Computed values

With r²SCAN+U, we obtain for La$_{2}$NiO$_{3}$F$_{2}$ in Cccm, No. 66 a formation energy of -3.4 eV/atom. With r²SCAN+rVV10, we obtain for Ta$_{3}$TeIBr$_{6}$ in P3m1, No. 156 a formation energy of -0.9 eV/atom. With r2SCAN, we obtain for a randomly substituted solid solution of Hf$_{2}$Ge$_{0.75}$Si$_{0.25}$ in I4/mcm, No. 140 a formation energy of -0.7 eV/atom. With r2SCAN, we obtain for SmRh$_{2}$B$_{2}$C in I4/mmm, No. 139 a formation energy of -0.7 eV/atom.